copper diphosphide (space group P2_1/c, no. 14)
functional: DFT (r2SCAN)
electron density of states mass: 1.5 m_e
effective density of conduction states at 300 K: 4.7e+19 per cm³
distance to the next conduction band: 0.13 eV
hole mass: 0.56 m_e
hole density of states mass: 2.1 m_e
effective density of valence states at 300 K: 7.4e+19 per cm³

BaRuOF4 (space group Pbcm, no. 57)
functional: DFT (r2SCAN)
electron density of states mass: 15 m_e
effective density of conduction states at 300 K: 1.4e+21 per cm³
distance to the next conduction band of its spin: 0.00 eV
hole mass: 38 m_e
hole density of states mass: 13 m_e
effective density of valence states at 300 K: 1.2e+21 per cm³